Calculated properties

With DFT-HSE06, we obtain for PdIn₃Zn₄ (space group P4/mmm, no. 123) a formation energy from the elements of -0.1 eV/atom.

Calculations on NiPd₂Pt₃Sb₆ (space group R-3, no. 148) with r2SCAN+rVV10 yield a formation energy from the elements of -0.4 eV/atom.

Calculations on LiAgSe (space group Cmme) with SCAN yield a formation energy from the elements of -0.7 eV/atom.

With MACE-MPA-0 (machine-learned potential), we obtain for InGa₂BP₄ (space group R3m, no. 160) a formation energy from the elements of -0.1 eV/atom.

With DFT-HSE06, we obtain for ZrMoSe2Te2 (space group P3m1) (remark: doubtful: it includes the strain energy of another functional's geometry) a formation energy from the elements of -0.7 eV/atom.

With MS0, we obtain for Nb₃MoRu₂ (space group Cmmm, no. 65) (remark: doubtful: it includes the strain energy of another functional's geometry) a formation energy from the elements of -0.3 eV/atom.

With rSCAN, we obtain for alpha-WB (space group I41/amd) (remark: doubtful: it includes the strain energy of another functional's geometry) a formation energy from the elements of -0.4 eV/atom. Experiment gives it a formation enthalpy of -71.1 kJ/mol (tetragonal, 298 K).

Calculations on BaCuSnGe2 (space group I4mm) with BEEF-vdW yield a formation energy from the elements of -0.3 eV/atom.

With DFT-PBEsol, we obtain for BaMgPd₂Ag₂ (space group P-3m1, no. 164) a formation energy from the elements of -0.3 eV/atom.

With r2SCAN+D3(BJ), we obtain for HgZn₄STe₄ (space group R3m, no. 160) a formation energy from the elements of -0.5 eV/atom.

Calculations on VO₂At (space group Cmcm, no. 63) with r2SCAN+D3(BJ) yield a formation energy from the elements of -2.0 eV/atom.

With DFT-r2SCAN, we obtain for ZrSnTe (space group P4/nmm, no. 129) (remark: doubtful: it includes the strain energy of another functional's geometry) a formation energy from the elements of -0.8 eV/atom.

Calculations on WHf₃S₈ (space group P-6m2, no. 187) with DFT-r2SCAN (remark: doubtful: it includes the strain energy of another functional's geometry) yield a formation energy from the elements of -1.4 eV/atom.

With optB86b-vdW, we obtain for W₂Rh₃Zn (space group P4/mmm, no. 123) a formation energy from the elements of -0.3 eV/atom.

Calculations on Tl₂HfBr₆ (thallium hafnium bromide) (space group C2/m, no. 12) with DFT-r2SCAN yield a formation energy from the elements of -1.5 eV/atom.

Calculations on SbOBr (space group P4/nmm) with vdW-DF-cx yield a formation energy from the elements of -1.3 eV/atom.

With SCAN+rVV10, we obtain for Ni₅SiAs (space group P4/mmm, no. 123) a formation energy from the elements of -0.4 eV/atom.

Calculations on Ru₂Co₂PtNi (space group P4/mmm, no. 123) with DFT-r2SCAN yield a formation energy from the elements of 0.1 eV/atom.

Calculations on Al₇As₆Sb (space group R3m, no. 160) with DFT-r2SCAN yield a formation energy from the elements of -0.6 eV/atom.

With DFT-PBEsol, we obtain for Cd5HgSTe5 (space group P3m1) a formation energy from the elements of -0.4 eV/atom.

Calculations on LaPd2Sn (space group R-3m) with DFT-HSE06 yield a formation energy from the elements of -1.0 eV/atom.

Calculations on Mg₂Pd₃Sb (space group P-3m1, no. 164) with DFT-HSE06 (remark: doubtful: it includes the strain energy of another functional's geometry) yield a formation energy from the elements of -0.8 eV/atom.

With DFT-r2SCAN, we obtain for Ag₃P (trisilver phosphide) (space group Pmmn, no. 59) a formation energy from the elements of 0.2 eV/atom.

With r2SCAN+SOC, we obtain for TaAu₂ (space group P6₃/mmc, no. 194) a formation energy from the elements of 0.1 eV/atom.

With MACE-MPA-0 (machine-learned potential), we obtain for SrNiMnZn (space group R3m, no. 160) a formation energy from the elements of 0.0 eV/atom.

Calculations on Rb2NaAgTiSe4 (space group C222) with DFT-PBEsol yield a formation energy from the elements of -1.0 eV/atom.

With DFT-r2SCAN, we obtain for Hf₂MoIn (space group P4/mmm, no. 123) a formation energy from the elements of -0.3 eV/atom.

With DFT-PBEsol, we obtain for Ti2WCu6 (space group P6/mmm) a formation energy from the elements of 0.0 eV/atom.

Calculations on Hf2WS3Se3 (space group P3m1) with vdW-DF-C09 (remark: doubtful: it includes the strain energy of another functional's geometry) yield a formation energy from the elements of -1.2 eV/atom.

With DFT-PBEsol, we obtain for CsRbN₃I (space group P42₁2, no. 90) a formation energy from the elements of -0.7 eV/atom.

Calculations on ScTi₂B₄ (space group Immm, no. 71) with r2SCAN+rVV10+SOC yield a formation energy from the elements of -0.9 eV/atom.

Calculations on Ta₄Nb₃V (space group P4/mmm, no. 123) with DFT-PBEsol yield a formation energy from the elements of 0.0 eV/atom.